When an H atom (of a hydroxyl; nearest O at 0.973 and 2.30 Å; its O has Ga at 1.88 Å (which has 4 O), Zn at 2.10 Å (5 O), Zn at 2.23 Å (5 O)) at interstitial H (charge +1; as a hydroxyl; nearest metals Ga at 2.4 Å, Zn at 2.5 Å, Zn at 2.7 Å, Zn at 2.8 Å and Ga at 2.9 Å) in amorphous InGaZnO4 is calculated with r²SCAN (remark: such values missed their lab check, which had only other elements; a learned potential made the glass; includes a lasting rearrangement of the glass), the nuclear quadrupole coupling constant C_Q of ²H is 0.274 MHz and the EFG asymmetry parameter η is 0.05.